DFT results

Formula & Space group & System & Theory & Remark & Result \\
\hline
rhombohedral SnInPd$_{3}$Se$_{2}$ & R$\bar{3}$m & - & DFT-LDA & - & density of states N(E) averaged over approximately E$_{F}$ ± 0.2 eV 0.604 states/eV per atom \\
cubic La$_{3}$MgN & Pm$\bar{3}$m & in the MgY$_{3}$N lattice & PBEsol+SOC & - & density of states N(E) averaged over approximately E$_{F}$ ± 0.2 eV 0.756 states/eV per atom \\
tetragonal Al$_{2}$Cu$_{4}$TiSc & P4/mmm & - & r²SCAN & - & density of states N(E) averaged over approximately E$_{F}$ ± 0.2 eV 0.279 states/eV per atom \\
cubic FeBi$_{3}$O & Pm$\bar{3}$m & - & r²SCAN & not the ground state; doubtful & density of states N(E) averaged over approximately E$_{F}$ ± 0.2 eV 0.913 states/eV per atom; spin polarisation near the Fermi level -28.73 % \\
cubic Au$_{3}$Cr & Pm$\bar{3}$m & - & rVV10 & - & density of states N(E) averaged over approximately E$_{F}$ ± 0.2 eV 0.461 states/eV per atom; mean Fermi speed 5.146 10⁵ m/s; spin polarisation near the Fermi level 5.72 %; largest local spin magnetic moment μ$_{spin}$ 3.942 μB \\
Cu2GeTe3 & Imm2 & - & optB86b-vdW & - & density of states N(E) averaged over approximately E$_{F}$ ± 0.2 eV 0.180 states/eV per atom \\
tetragonal PtRu & P4/mmm & in the CoPt lattice & DFT-LDA & - & density of states N(E) averaged over approximately E$_{F}$ ± 0.2 eV 1.104 states/eV per atom; mean Fermi speed 5.956 10⁵ m/s \\
NbPt3 & Pm-3m & +0.5% biaxial strain in the (001) plane & GGA-PBEsol & - & density of states N(E) averaged over approximately E$_{F}$ ± 0.2 eV 1.347 states/eV per atom; mean Fermi speed 2.389 10⁵ m/s; energy relative to the unstrained structure 0.797 meV per atom; average in-plane normal stress (+ tensile, − compressive) 1.629 GPa \\
niobium gallium carbide MAX phase & P6$_{3}$/mmc & - & r²SCAN & - & density of states N(E) averaged over approximately E$_{F}$ ± 0.2 eV 0.420 states/eV per atom; structural energy difference relative to the R3m form -2.89 meV per atom \\
NbMo2Pt & P42/mmc & - & r2SCAN+D3(BJ)-ATM+SOC & - & density of states N(E) averaged over approximately E$_{F}$ ± 0.2 eV 1.081 states/eV per atom \\
tetragonal CuIr$_{2}$Ru & P4/mmm & - & r²SCAN & - & density of states N(E) averaged over approximately E$_{F}$ ± 0.2 eV 0.767 states/eV per atom; mean Fermi speed 5.089 10⁵ m/s; Drude plasma energy ħω_p averaged over directions 7.140 eV; Drude ħω_p (ab-plane component) 7.663 eV; Drude plasma energy ħω_p along the c axis 5.958 eV; ⟨ρλ⟩ (orientational average) 5.748 10⁻¹⁶ Ω m² \\
hexagonal Ti$_{4}$C$_{2}$GeSn & P$\bar{6}$m2 & - & GGA-PBEsol & - & density of states N(E) averaged over approximately E$_{F}$ ± 0.2 eV 0.411 states/eV per atom; shear modulus (VRH average) 111.5 GPa; VRH Young's modulus 270.9 GPa; second-order elastic constant C$_{11}$ 300.6 GPa; second-order elastic constant C$_{12}$ 82.34 GPa; second-order elastic constant C$_{13}$ 90.39 GPa \\